Calculated properties

SnGeO4 (space group Cmmm), neutral Ge vacancy, 24-atom cell
functional: PBE
net spin moment of the cell: 3.948 μB
largest spin moment on one atom: 0.480 μB

In₄AlGa₃Se₄Te₄, nanosheet
functional: PW91
remark: doubtful
ionization energy: 5.08 eV

Sb₄Se₃Te₃ (space group P1̄, No. 2), nanosheet, 1 ML
functional: PBE+D3(BJ)
electron affinity: 4.68 eV

Hg₂PbSnS₄ (space group Cmmm, No. 65)
functional: SevenNet-0 (machine-learned potential)
highest zone-centre vibration of the computed cell: 216.7 cm⁻¹